DFT results

WV$_2$B$_6$ [P6/mmm] by r2SCAN → crystallographic density D$_x$ 7.977 g/cm^3, avg. NN distance r$_{NN}$ 1.912 Å, a-axis lattice constant 5.227 Å, c lattice constant 3.085 Å, mean bond length between the W site and its 12 nearest neighbours 2.341 Å
Hg$_4$SSe$_2$Te [P2/m] by PBEsol → lowest zone-center optical phonon frequency (negative if imaginary) -69.58 cm^-1
In$_2$GaAlP$_4$ [Pm], uniaxial [010] strain of -3%, laterally clamped by PBEsol (remark: without LO-TO splitting) → highest Γ-point phonon frequency 430 cm^-1
YPt$_2$NiB [P4/mmm] by PET-OMat-S (machine-learned potential) (remark: without LO-TO splitting) → highest Γ-point phonon frequency 482 cm^-1
chalcopyrite ZnSiP2 [I-42d] by PET-OMat-S (machine-learned potential) → atomic volume 19.3 Å³ per atom
BaSr3AsBiO [I4mm] by HISS → average electron effective mass 0.26 m0
LaMg$_6$Al$_2$ [P4/mmm] by r2SCAN → calculated electronic band gap 0.00 eV
Li3CoO4 [Cmmm] by r2SCAN (remark: not the ground state) → enthalpy of formation -1.65 eV per atom
Ti$_3$W$_5$ [Im-3m] by PBEsol → atomic volume 15.5 Å³ per atom
Ni3AuSn2 [P6/mmm], on the lattice of Ni3InSn2 by rSCAN → density of states N(E) averaged over approximately E$_F$ ± 0.2 eV 0.563 states/eV per atom, largest single-site spin moment (m$_{max}$) 0.000 μB
Sn$_2$MoSiO$_6$ [R3] by r²SCAN+rVV10 → atomic volume 14.7 Å³ per atom
MgRh$_5$ [R32], -2.4% biaxial strain parallel to (0001) by PET-OMat-S (machine-learned potential) → lowest zone-center optical phonon frequency (negative if imaginary) 116.1 cm^-1